crystal & space group & system & method & near-Fermi-level density of states (DOS, window half-width ≈ 0.2 eV) [states/eV per atom] \\
\hline
orthorhombic PtPdSi$_2$(010) slab & Pmc2$_1$ & 12.2 Å thick & vdW-DF & 0.465 \\
ScAg & - & (110)-cut slab, thickness ≈ 7 Å, Zn substituted for the outermost Sc & DFT (PBEsol) & 0.638 \\
MnP-type NiSi & Pnma & (100) surface, 10.3 Å film & AM05 & 0.412 \\
orthorhombic ScTaAl$_2$(100) slab & Pmn2$_1$ & 3.8 Å thick & DFT (PBEsol) & 1.136 \\